{"compound": "bare W(110)", "system": "Mo(CO)6 adsorbed on a full inhibitor layer of ethanethiol (bound by EtSH → C2H5S* + ½ H2; 6.1 per nm²), less one molecule per cell,, 1.48 nm² cell", "method": "r2SCAN+rVV10", "shortest distance from the molecule's C to an inhibitor's H [Å]": 2.67, "height of the precursor's Mo above the undisturbed layer's top heavy atom [Å]": 2.2, "net Bader charge of the adsorbed molecule [e]": -0.12}
{"compound": "bare molybdenum(110)", "system": "tricarbonyl(trimethylenemethane)ruthenium adsorbed on a full inhibitor layer of 3-hexyne (bound by hexyne → C6H9* + ½ H2; 3.3 per nm²), in-plane cell area 1.54 nm²", "method": "r2SCAN+rVV10", "shortest distance from the molecule's C to an inhibitor's H [Å]": 2.73, "height of the precursor's Ru above the undisturbed layer's top heavy atom [Å]": 3.2, "net Bader charge of the adsorbed molecule [e]": -0.01}
{"compound": "OH-terminated amorphous SiO2 (4.1 OH nm⁻²)", "system": "Mo(CO)6 adsorbed on a full inhibitor layer of trimethoxy(phenyl)silane (bound by SiPh(OMe)3 + H* → SiC8H11O2* + CH4O; 2.1 per nm²), in-plane cell area 1.45 nm²", "method": "r2SCAN+rVV10", "remark": "one patch of a glass that a learned potential made; the slab has a lower form", "shortest distance from the molecule's C to an inhibitor's H [Å]": 2.74, "height of the precursor's Mo above the undisturbed layer's top heavy atom [Å]": 0.5, "net Bader charge of the adsorbed molecule [e]": -0.02}
{"compound": "clean C54-TiSi2(001)", "system": "tricarbonyl(trimethylenemethane)ruthenium adsorbed on a full inhibitor layer of aniline (bound by aniline → C6H6N* + H*; 4.5 per nm²), in-plane cell area 1.57 nm²", "method": "r2SCAN+rVV10", "remark": "the slab has a lower form", "shortest distance from the molecule's C to an inhibitor's H [Å]": 2.58, "height of the precursor's Ru above the undisturbed layer's top heavy atom [Å]": 3.6, "net Bader charge of the adsorbed molecule [e]": 0.00}
{"compound": "bare ruthenium(0001)", "system": "(cyclopentadienyl)tris(dimethylamido)hafnium adsorbed on a full inhibitor layer of acetic acid (bound by AcOH → C2H3O2* + ½ H2; 7.6 per nm²), less one molecule per cell,, in-plane cell area 1.57 nm²", "method": "r2SCAN+rVV10", "shortest distance from the molecule's C to an inhibitor's H [Å]": 2.70, "height of the precursor's Hf above the undisturbed layer's top heavy atom [Å]": 3.9, "net Bader charge of the adsorbed molecule [e]": 0.01}
{"compound": "bare TiN(100)", "system": "tricarbonyl(trimethylenemethane)ruthenium adsorbed on a full inhibitor layer of ethanol (bound by EtOH → C2H5O* + ½ H2; 6.7 per nm²), less one molecule per cell,, 1.78 nm² cell", "method": "r2SCAN+rVV10", "shortest distance from the molecule's C to an inhibitor's H [Å]": 2.79, "height of the precursor's Ru above the undisturbed layer's top heavy atom [Å]": 2.4, "net Bader charge of the adsorbed molecule [e]": -0.01}
{"compound": "bare Co(0001)", "system": "tricarbonyl(trimethylenemethane)ruthenium adsorbed on a full inhibitor layer of acetic acid (bound by AcOH → C2H3O2* + ½ H2; 6.8 per nm²), less one molecule per cell,, 1.47 nm² cell", "method": "r2SCAN+rVV10", "shortest distance from the molecule's C to an inhibitor's H [Å]": 2.68, "height of the precursor's Ru above the undisturbed layer's top heavy atom [Å]": 2.5, "net Bader charge of the adsorbed molecule [e]": -0.02}
{"compound": "OH-terminated amorphous Al2O3 (7.2 OH nm⁻²)", "system": "bis(ethylcyclopentadienyl)ruthenium adsorbed on a full inhibitor layer of bis(dimethylamino)dimethylsilane (bound by SiMe2(NMe2)2 + H* → SiC4H12N* + C2H7N; 1.8 per nm²), in-plane cell area 1.11 nm²", "method": "r2SCAN+rVV10", "remark": "one patch of a glass that a learned potential made; the slab has a lower form", "shortest distance from the molecule's C to an inhibitor's H [Å]": 2.64, "height of the precursor's Ru above the undisturbed layer's top heavy atom [Å]": 2.3, "net Bader charge of the adsorbed molecule [e]": 0.00}